First-principles data

[r2SCAN meta-GGA] Pr23Ru7Tl4 (P63mc): modulus of rigidity = 19 GPa, modulus of elasticity in tension = 51 GPa
[r2SCAN meta-GGA] CdIn₂GeN₄ (I-42m, No. 121): mass density = 6.83 g/cm³, E_hull (compound itself excluded from the hull) = 13 meV per atom, atomisation energy per atom = 3.70 eV atom⁻¹
[r2SCAN meta-GGA] ordered Sn₀.₁₂₅Ge₀.₈₇₅B₃(010) (Cm, No. 8): γ_surf = 1.81 J m⁻²
[r²SCAN+rVV10 with independent particles and HSE06's gap, where absorption reaches 1 per μm] Ga2SnSe3 (P63mc) (remark: by direct transitions alone, 0.43 eV above the indirect gap): optical absorption edge taken at α = 1 μm⁻¹ = 1.84 eV
[r2SCAN meta-GGA] Na₂HgSiO₄ (I-4, No. 82): atomic volume = 14.0 Å³/atom
[HSE06 hybrid DFT] LiMg₃Be₇BN₈ (P3m1, No. 156): ΔE_f = -1.08 eV atom⁻¹
[r2SCAN meta-GGA] Na₄Pd₂O (Pmma, No. 51): net spin moment = 0.00 μ_B/atom
[Boltzmann equation in r²SCAN+rVV10] Rb2Tl2HgMn5Te8 (Pba2): relative coherence contribution to the lattice thermal conductivity at 300 K (BTE, r2SCAN) = 49.17 %, ⟨Γ/ω⟩ (phonon BTE, r2SCAN, 300 K) = 7.98 %
[Boltzmann equation in r²SCAN, with Lu's mass set to 88.9] LiLuFeH6 (F-43m), temperature: 300, mass of: Lu, mass: 88.9: directionally averaged κ_L at 300 K from the r2SCAN phonon BTE with one element's mass altered = 7.45 W/m-K, largest principal value of the r2SCAN BTE lattice thermal conductivity tensor at 300 K with the mass of one element artificially altered = 7.45 W/m-K, lowest directional κ_L at 300 K (r2SCAN, phonon BTE, mass of one element altered) = 7.45 W/m-K, r2SCAN-BTE phonon thermal conductivity anisotropy factor (highest/lowest direction) at 300 K after changing the atomic mass of one element = 1.00, isotopically pure average lattice thermal conductivity at 300 K (r2SCAN, BTE, one element's mass changed) = 7.48 W/m-K, mean phonon Γ/ω at 300 K (r2SCAN BTE, atomic mass of one species altered) = 3.10 %
[r²SCAN's harmonic phonons] HfSnO₄ (Cmmm, No. 65): band-gap ZPR (fixed lattice, r2SCAN phonons) = -369 meV, fixed-cell band-gap renormalisation at 300 K using r2SCAN phonons = -425 meV
[r2SCAN meta-GGA] La₄Ni₅Cu₂ (P2/m, No. 10): ħω_p (r²SCAN) = 2.79 eV, ρ(300 K) for 8 nm × 8 nm wire from r2SCAN = 59.8 micro-ohm cm, electrical resistivity due to phonon scattering at 77 K, calculated with Ziman's formula and the r2SCAN functional = 9.86 micro-ohm cm, τ_Drude (300 K, r2SCAN) = 13.2 fs, phonon-limited temperature coefficient of resistivity α (r2SCAN, 300 K) = 0.345 % per K, ratio of the largest to the smallest principal resistivity = 1.77
[r2SCAN meta-GGA] Bi₃Mg₂Sb₃O₁₄ (P1, No. 1): ΔE_f = -1.79 eV atom⁻¹
[the Bethe-Salpeter equation for an X-ray absorption spectrum (on r²SCAN's bands)] CaAl₃(NO₂)F₁₂ (R-3m, No. 166): BSE absorption cross-section at the first N K-edge peak = 15.47 Mb
[DD-r²SCANH with spin-orbit coupling] RbLi₂I₂Br (Imm2, No. 44): DD-r2SCANH minimum direct gap minus fundamental gap = 0.00 eV
[G0W0 with spin-orbit coupling] Rb₂Pt (Fm-3m, No. 225): theoretical band-gap energy = 2.45 eV
[anisotropic Eliashberg theory in r²SCAN] Li2RhH3 (Immm), spin-orbit: if heavy: anisotropic Eliashberg T_c (r2SCAN, with any spin-orbit correction) = 1.0 K
[r2SCAN meta-GGA] Cu₉Al₃Ge (P6₃/m, No. 176): modulus of rigidity = 62 GPa, modulus of elasticity in tension = 162 GPa
[HSE06 hybrid DFT] Sc2W3O12 (Pbcn): theoretical band-gap energy = 5.77 eV
[G0W0@HSE06 with spin-orbit coupling] MgGa₂As₂S₄ (R-3m, No. 166): signed inversion gap at the G0W0 level (negative when bands are inverted) = 2.14 eV, G0W0 class margin = 2.14 eV
[HSE06 hybrid DFT] Pt₂TiO₆ (P-31m, No. 162): theoretical band-gap energy = 2.24 eV
[r2SCAN meta-GGA] LuAG (Lu₃Al₅O₁₂): mass density = 6.72 g/cm³, E_hull (compound itself excluded from the hull) = -22 meV per atom, atomisation energy per atom = 6.81 eV atom⁻¹; vs lab value: density = 6.7 g/cm³ (garnet, synthetic, specific gravity)
[r2SCAN meta-GGA] TlS(111) (Fm-3m, No. 225): γ_surf = 0.15 J m⁻²
[DFT (PBEsol)] Zr₂BeBN (R3m, No. 160): room-temperature resistivity = 11.7 micro-ohm cm
[Meep, on r²SCAN+rVV10 with the gap of HSE06] Ti₂TeO₆ (C2, No. 5): efficiency of one zone of a flat lens at a wavelength of 532 nm = 62 %